Computed values

melt-quenched amorphous InGaZnO4 (quench rate 270 K/ps), O atom (bonded to 2 In and 1 Ga; 2.26 Å from the defect) at an O vacancy holding two H (charge +2; as one H on metal and a hydroxyl; the missing O was bonded to 1 In, 1 Ga and 2 Zn; nearest metals Ga at 1.8 Å, In at 2.1 Å, Zn at 2.4 Å, Zn at 2.5 Å and In at 3.5 Å) by LAK on r2SCAN geometries (remark: such values missed their lab check; a learned potential made the glass) → quadrupole coupling C_Q of ¹⁷O 4.22 MHz